When monoclinic AsBa2In2P3Sr [Cm, monoclinic] is calculated with MACE-MPA-0+D3(BJ) (machine-learned potential), the shear sound speed (polycrystalline) is 2.126 km s⁻¹ and the θD from the mean sound velocity is 231.8 K. We ran DFT-HSE06 on a neutral Ru vacancy in Zr5Ru [P4/mmm] (24-atom cell, Zr-rich) (remark: doubtful: it includes the strain energy of another functional's geometry) and found that its ΔEf is 1.1 eV.